otherwise clean Ge(001)-(2×1) surface, reaction SiH2Cl* → SiH2* + Cl* (decomposition of an adsorbed fragment; the group's Cl moves to a surface Ge atom that is three or more bonds from its site, and its Si atom bonds to a surface Ge atom that is two bonds from its site) at the two atoms of one dimer (Ge-SiH2Cl and Ge-Cl), slab model with a 2.56 nm² lateral cell by r2SCAN+rVV10 (remark: other bonds change too) => d(Cl–Ge) at the TS (bond formed) 2.44 Å, d(Si–Ge) at the TS (bond formed) 2.91 Å, R(Si-Cl) in the transition-state geometry, bond broken 2.54 Å, lower bound on ν‡ (imaginary mode, absolute value) 191 cm^-1
otherwise clean Si(001)-(2×1) with all first-layer atoms being Ge, reaction SiCl2* → SiCl* + Cl* (decomposition of an adsorbed fragment; the group's Cl moves to a surface Ge atom that is bonded to its site) bridging neighbouring atoms of two dimers in one row (Ge and Ge), slab model with a 2.36 nm² lateral cell by r2SCAN+rVV10 (remark: the reference surface relaxed to a lower form) => d(Cl–Ge) at the TS (bond formed) 2.31 Å, R(Si-Cl) in the transition-state geometry, bond broken 2.92 Å, lower bound on ν‡ (imaginary mode, absolute value) 106 cm^-1